compound & system & theory & average surface formation energy [J/m^2] & mean direction-averaged surface stress (tensile positive) [N/m] \\
\hline
skutterudite-type NiSb3 & (211) face, Sb termination above a half layer of Sb and Ni2Sb2 and, on the other side, a half layer of Sb termination above Ni2Sb4, Sb, 2 Sb and Ni2Sb2 & DFT-r2SCAN & 0.69 & 0.9 \\